When the etch step HCl(g) → Cl (on 1 Hf) + H (on 1 O) (HCl splitting its H-Cl bond, starting over Hf and O) on uncovered amorphous HfO2 surface (1.19 nm² cell) is calculated with r²SCAN+rVV10 (remark: not checked against measurements; no saddle was found; one patch of a glass that a learned potential made; the barrier from the intact adsorbed state is unknown), the activation barrier (from the start of the path) is 0.00 eV. When a single Co adatom on the Pt(111) surface is calculated with RPBE (remark: the same calculation in r2SCAN+rVV10 missed its lab check on metal adatoms), the adsorption energy from the free atom (negative if bound) is -3.414 eV. When CHNH2* dissociation to CNH2* and H* on C54-phase TiSi2(131) with mixed Si/Ti termination (indexed with a < b < c) is calculated with harmonic transition-state theory on rev-vdW-DF2 (remark: this method missed its lab check on barriers), the log10 of the forward rate constant in s⁻¹ (200 °C) is 6.4, the log10 of the forward rate constant in s⁻¹ (300 °C) is 7.6, the log10 of the forward rate constant in s⁻¹ (400 °C) is 8.4 and the log10 of the backward rate constant in s⁻¹ (300 °C, per site at unit coverages) is 8.5. We ran harmonic transition-state theory on RPBE//rev-vdW-DF2 on SiI3OC(CH3)(CHC(CH3)(O))* → SiI2OC(CH3)(CHC(CH3)(O))* + I* on Co/Si-terminated CoSi(100) and found that its log10 of the reaction probability per collision from the gas (300 °C) is -5.5. We ran PBE0-D3(BJ)//ωB97X-D3(BJ) on the pre-reaction complex of the gas-phase oxidative addition Pt(CH3)2 + CH3OH → PtH(CH3O)(CH3)2 (singlet) (remark: not checked against measurements) and found that its enthalpy at 298 K relative to the separated reactants is -55.2 kJ/mol. When a single Fe adatom on the Co(0001) surface is calculated with r²SCAN+rVV10 (remark: this method missed its lab check on metal adatoms), the adsorption energy from the free atom (negative if bound) is -4.087 eV. When O-deficient site (V_O) with added N close to the a-SiO2/a-InGaZnO4 interface (3.3 Å into the amorphous InGaZnO4 from interface 1) is calculated with DFT-r2SCAN (remark: one site in one model; shallow levels aren't counted; the passivant doesn't stay bonded at the defect; includes a wider rearrangement of the stack; its depth differs with its charge), the stable charge with the Fermi level at the VBM of amorphous InGaZnO4 is 4 e and the stable charge with the Fermi level at the CBM of amorphous InGaZnO4 is -1 e. We ran r²SCAN+rVV10 on one CO2 molecule in organosilica glass (SiCOH) with Si:CH3 = 3:1 (model composition Si30C10O55H30) (at one cell's bottleneck, in a ring of 11 Si and 11 O atoms, centred 1.64 Å from the nearest atom of the undisturbed glass, closest contact O to H 2.38 Å, at the transition state) (remark: the glass is a bond-switching model) and found that its Bader charge of the molecule is -0.02 e, its longest bond length in the molecule is 1.170 Å, its largest displacement of an atom of the glass is 1.59 Å and its strain energy of the glass is 0.47 eV. We ran rev-vdW-DF2 on r²SCAN+rVV10 geometries on the reaction Si-H + H2 → Si-H + H2 of one molecule with one Si-H bond in amorphous SiC:H with a hydrogen content of 42 at.% (simulation cell Si40C44H60) (lowest found in a search over such bonds) (remark: the same calculation in r2SCAN+rVV10 missed its lab check on reaction energies; the glass is a bond-switching model; an exchange, so it measures only a rearrangement of the glass) and found that its reaction energy (from the free gas and the empty glass, with the by-product removed to the gas, negative if favourable) is 0.00 eV. We ran HSE06 on r²SCAN geometries on a Zn atom (bonded to 5 O at 1.94 to 2.19 Å) in InGaZnO4 (amorphous, quench rate = 270 K/ps) (defect-free, quenched sample 8) (remark: such values missed their lab check; a learned potential made the glass) and found that its quadrupole coupling C_Q of ⁶⁷Zn is -23.7 MHz. When a surface Ru atom (bonded to 9 Ru, and to Cl of the adsorbate; 1.2 Å below the adsorbate-free surface's top heavy atom; one of 2 alike) beside reacted SiMe3Cl (split into C3H9Si (on O) and Cl (on Ru)) on O(2×2)/Ru(0001) surface with hcp-site O at 1/4 ML coverage (coverage 0.99 per nm²) is calculated with PBEsol ΔSCF on r²SCAN+rVV10 geometries (remark: its lab check passed, but had no case like this; other products may be lower), the core-level Ru 3d5/2 binding energy (from the Fermi level, calibrated to one measured line) is 279.68 eV and the core-level Ru 3d5/2 binding-energy shift (relative to the substrate's own line) is -0.31 eV. When B on C's site next to a vacancy of C in 3C-SiC (F-43m) (in the lowest form on its migration path) is calculated with DFT-HSE06 (remark: not checked against measurements), the lowest principal value of the elastic dipole (positive if it expands the crystal) (charge +1, Fermi level at the valence band top) is 3.1 eV, the middle principal value of the elastic dipole (positive if it expands the crystal) (charge +1, Fermi level at the valence band top) is 6.0 eV and the highest principal value of the elastic dipole (positive if it expands the crystal) (charge +1, Fermi level at the valence band top) is 8.0 eV. We ran r²SCAN on r²SCAN+rVV10 geometries on a freestanding (100)-oriented antipolar Pbca ZrO2 thin film with a thickness of 7 cation layers (indexed on a 10.1 × 5.3 × 5.1 Å cell, bare) (remark: not checked against measurements) and found that its surface energy (mean of both faces) is 1.92 J/m2, its energy relative to the bulk monoclinic (P21/c) phase is 498.4 meV per cation, its energy of the crystal that it was cut from relative to the bulk monoclinic (P21/c) phase is 39.8 meV per cation and its magnitude of the difference between its faces' vacuum levels is 0.12 eV. We ran DFT-PBEsol on the (001) TB in β-Ga2O3 (remark: not checked against measurements) and found that its grain boundary energy is 0.705 J/m². We ran r²SCAN+rVV10 on the band of the O-H stretch of OH bonded to Ga (one mode per cell) at the reacting site after the step H2O(g) → OH* + H* (at an adatom and the nearest rest atom (bare Ga and bare Ga)) on clean GaN(0001)-2×2 with Ga adatoms (1.0 nm² cell) (remark: the product may have lower forms) and found that its mean length of the stretching bonds is 0.964 Å and its Cartesian force constant between the bond's two atoms (along the bond) is 48.6 eV/Å². We ran binary-encounter-Bethe (BEB) theory on Hartree-Fock orbitals with an ωB97M-V threshold on gaseous AlH(NEtMe) (name: (ethylmethylamido)hydridoaluminium) (remark: not checked against measurements) and found that its peak total electron-impact ionization cross section is 14.0 Å² and its electron energy at the peak of the ionization cross section is 68 eV. We ran rev-vdW-DF2 on the saddle-point configuration for an inward H hop at the Cu(111) surface (the most weakly bound atom of an adsorbed layer of 9.9 H atoms/nm² (5 per cell), with the others left on the surface, between its most stable site on the surface and that up to 2.15 Å deep) (remark: the saddle leads to a state with another adatom moved) and found that its height of H above the clean surface's top atoms is -0.07 Å, its distance from H to the nearest Cu is 1.56 Å, its distance from H to the nearest other H of the layer is 2.14 Å and its Bader charge of H is -0.24 e. When the reaction N-H* + Mo(NtBu)2(NMe2)2 → N-Mo(NtBu)2(NMe2)* + HNMe2 (Mo(NtBu)2(NMe2)2 = bis(tert-butylimido)bis(dimethylamido)molybdenum) at a full inhibitor layer of acetic acid (bound by AcOH + NH2* → C2H3O2* + NH3; 4.3 per nm²) on a-Si3N4 with 4.3 NH2/nm² and 4.3 NH/nm² (1.16 nm² cell, gas at 10 Pa) is calculated with transition-state theory on r²SCAN+rVV10 (remark: not checked against measurements; an unconfirmed saddle; its edge-sharing tetrahedra may be unusually reactive; one patch of a glass that a learned potential made; the slab has a lower form; with estimated vibrations), the log10 of the reverse rate constant in s⁻¹ (250 °C) is 11.6 and the log10 of the reaction probability per collision (250 °C) is -21.2. When an In atom (with a share of the trapped electrons; neighbours O at 2.15, 2.16, 2.23, 2.27 and 2.30 Å; nearest metal In at 2.96 Å; 4.3 Å from the defect) at interstitial H (charge -1; as a hydroxyl; nearest metals In at 2.7 Å, In at 2.8 Å, In at 2.8 Å, Ga at 2.9 Å and Zn at 3.3 Å) in non-crystalline In–Ga–Zn oxide with [In]:[Ga]:[Zn] = 3:1:2 is calculated with LAK ΔSCF on r²SCAN geometries (remark: not checked against measurements; a learned potential made the glass; it may ionize in a larger cell; metals trap two of the electrons, and in HSE06 such forms are almost never as stable as charge +1; without the cell's charged background, about 0.2 eV higher per unit of positive charge), the core-level In 3d binding-energy shift (relative to its element's mean in the defect-free film) is -0.95 eV. When C (carbon) (#227) (in tension along [100], other stresses relaxed) is calculated with DFT-r2SCAN, the transverse strain (perpendicular to the load and to [010], at 30% tensile strain) is 1.5 %, the transverse strain (perpendicular to the load and to [010], at 32.5% tensile strain) is 1.9 %, the transverse strain (perpendicular to the load and to [010], at 35% tensile strain) is 2.4 %, the transverse strain (perpendicular to the load and to [010], at 37.5% tensile strain) is 2.9 %, the transverse strain (perpendicular to the load and to [010], at 40% tensile strain) is 3.5 % and the transverse strain (perpendicular to the load and to [010], at 42.5% tensile strain) is 3.9 %. We ran LAK on r²SCAN geometries on the O atom (of those within 4 Å) whose 1s level changes most at an O vacancy holding one H (charge -1; with two electrons trapped on metals) in non-crystalline Ga-Zn oxide of metal composition Ga:Zn = 1:5 (remark: such values missed their lab check; a learned potential made the glass; some sites may ionize in a larger cell; most sites are probably less stable than at charge +1) and found that its size of the quadrupole coupling C_Q of ¹⁷O (mean over 6 sites) is 2.71 MHz, its size of the quadrupole coupling C_Q of ¹⁷O (lowest of 6 sites) is 1.11 MHz, its size of the quadrupole coupling C_Q of ¹⁷O (highest of 6 sites) is 3.65 MHz and its scatter (1σ) of the size of the quadrupole coupling C_Q of ¹⁷O (over 6 sites) is 1.06 MHz. When an O atom (bonded to 4 In; 3.93 Å from the defect) at interstitial H (charge +1; as a hydroxyl; nearest metals In at 2.4 Å, In at 2.5 Å, Ga at 2.6 Å, In at 2.8 Å and In at 3.0 Å) in non-crystalline In–Ga–Zn oxide with [In]:[Ga]:[Zn] = 2:1:1 is calculated with DFT-r2SCAN (remark: not checked against measurements; a learned potential made the glass; without the cell's charged background, about 0.2 eV higher per unit of positive charge; with the core hole its sign may differ), the initial-state O 1s binding-energy shift (relative to its element's mean in the defect-free film) is 0.03 eV and the initial-state O 1s binding-energy shift (relative to the same atom without the defect) is 0.09 eV. We ran transition-state theory on optB88-vdW//r²SCAN+rVV10 on the reaction O-H* + Ru(tmm)(CO)3 → O-Ru(CO)3(tmm·H)* (Ru(tmm)(CO)3 = tricarbonyl(trimethylenemethane)ruthenium) at a full inhibitor layer of 2,2,6,6-tetramethyl-3,5-heptanedione (enol) (bound by Hthd + OH* → C11H19O2* + H2O; 1.4 per nm²), less one molecule per cell, on amorphous SiO2 with 4.1 OH/nm² (1.45 nm² cell, gas at 10 Pa) (remark: not checked against measurements; one patch of a glass that a learned potential made; the product can fall back, so it assumes a further step that takes 1 s; the slab has a lower form; with estimated vibrations) and found that its log10 of the net rate per site in s⁻¹, ignoring competing reactions (150 °C) is -2.0, its log10 of the net rate per site in s⁻¹, ignoring competing reactions (250 °C) is -4.2 and its log10 of the net rate per site in s⁻¹, ignoring competing reactions (350 °C) is -5.8. When charge-compensated Y/Ce co-doped polar orthorhombic Hf0.5Zr0.5O2 (Pca2_1) with Y on 6.25% and Ce on 3.12% of cation sites and vacancies on 1.56% of O sites (stress-free, one quasi-random Zr15Hf14Y2CeO63 cell) is calculated with DFT (LDA) (remark: not checked against measurements), the Hill bulk modulus is 225 GPa and the Hill shear modulus is 102 GPa. We ran ωB97M-V//ωB97X-D3(BJ) on the gas-phase dissociative electron attachment e⁻ + PMe2(NCO) → PMe2 + NCO⁻ (remark: not checked against measurements) and found that its thermochemical threshold energy at 0 K is 0.43 eV. When a platinum interstitial (Pt_i) in hexagonal lanthana is calculated with DD-RSH-CAM (remark: a lower state may be missing; spin-orbit coupling matters here, and is left out; less sure for a partly filled d or f shell; r2SCAN misplaces the host's 4f levels; the host's gap may be too wide; this method missed its lab check), the transition level above valence band (+4/+2) is 2.10 eV, the transition level below conduction band (+4/+2) is 4.18 eV, the transition level above valence band (+2/0) is 3.10 eV and the transition level below conduction band (+2/0) is 3.18 eV. When the gas-phase proton-transfer reaction Al(CH3)2Cl + H2O2 → Al(CH3)2(OOH) + HCl is calculated with ωB97M-V//ωB97X-D3(BJ), the reaction enthalpy at 298 K is 16.8 kJ/mol, the Gibbs energy of reaction at 100 °C and 1 bar is 25.9 kJ/mol, the Gibbs energy of reaction at 200 °C and 1 bar is 28.1 kJ/mol, the Gibbs energy of reaction at 300 °C and 1 bar is 30.0 kJ/mol and the Gibbs energy of reaction at 400 °C and 1 bar is 31.8 kJ/mol. When an ordered monolayer of the alcohol C12H26O (R-OH → RO* + H*, R = dodecyl, H* on a surface anion) on clean α-Al2O3(0001) surface is calculated with optB88-vdW on rev-vdW-DF2 geometries (remark: not checked against measurements; a small difference, which magnifies errors), the reaction energy per added molecule (on going from 2.56 to 3.41 per nm², negative if favourable) is -3.3 eV and the reaction energy per added molecule (on going from 3.41 to 5.11 per nm², negative if favourable) is -2.9 eV. We ran DLPNO-CCSD(T)/CBS//B3LYP-D4 plus ωB97M-V/SMD solvation with no outer waters and a literature proton hydration energy on the acid dissociation [InCl3(H2O)3] ⇌ [InCl3(OH)(H2O)2]⁻ + H⁺ in water (remark: the same calculation in ωB97M-V/SMD missed its lab check; the method's mean absolute error on like measurements is 4.4 log units) and found that its pKa at 25 °C is 7.1. When the removal of one surface atom as SiBr(g) on Si(111):H, one H on each top Si atom, after substituting Br for 0.9 H per nm² (1.15 nm² cell) is calculated with r²SCAN+rVV10 (remark: not checked against measurements; an upper bound), the removal energy (at the easiest site found, with any ligands taken from the surface) is 6.42 eV. When the W-on-Al substitutional defect at a CsCl-type RuAl Σ5 (310)[001] symmetric tilt CSL boundary (3.55 solute atoms per nm²) is calculated with PBEsol + Landauer transport (remark: the same calculation in r2SCAN missed its lab check on pure metals' clean boundaries; the solute hardly binds there; the solute's site lies off the boundary plane; may not be converged), the specific resistance added to the clean boundary's is 0.22 fΩ m², the specific resistance is 2.46 fΩ m², the mean electron reflection probability is 76.4 % and the Landauer conductance per area is 0.3103 ×10¹⁵ S/m². When Al adlayer on the Ni(111) surface (0.85 nm² cell) is calculated with r²SCAN+rVV10//rev-vdW-DF2 (remark: not checked against measurements), the mean formation energy per adsorbate (1.2 per nm², against Al(s)) is -0.38 eV, the mean formation energy per adsorbate (9.4 per nm², against Al(s)) is -0.84 eV, the mean formation energy per adsorbate (11.8 per nm², against Al(s)) is -0.81 eV, the mean formation energy per adsorbate (14.2 per nm², against Al(s)) is -0.81 eV, the mean formation energy per adsorbate (15.3 per nm², against Al(s)) is -0.78 eV and the mean formation energy per adsorbate (18.9 per nm², against Al(s)) is -0.48 eV.